Computed values

Crystal; Space group; System; Functional; Remark; low-frequency dielectric constant; lab value
InGa3Al2P4As2; Cm; -; r2SCAN; -; 12; -
RbClF; I4/mmm, tetragonal; -; PBEsol; -; 9; -
ordered Al₁.₅In₀.₅S₃; R3, rhombohedral; using the Sc₃InS₆ cell parameters; r2SCAN; -; 38; -
WYN₃; R3c, rhombohedral; 2.5 GPa; PBEsol; -; 77; -
ferroelectric LiNbO3; R3c; +2.4% shear strain between [0001] and [1-100]; r2SCAN; -; 34; unstrained LiNbO3 (R3c): static permittivity 28 (single crystal, 298 K, component along modulating field)
Ca3Ga2As4; C2/c; on the lattice of Ca3Ga2P4; r2SCAN; doubtful; 17; -
ordered Rb₀.₈K₀.₂H; R-3m, rhombohedral; -; PBEsol; -; 8; -
ordered Mg₀.₅Zn₀.₅S₀.₇₅Te₀.₂₅; Amm2, orthorhombic; uniaxial strain ∥ [010]: -3.6%, transverse dimensions constant; PBEsol; doubtful; 9; -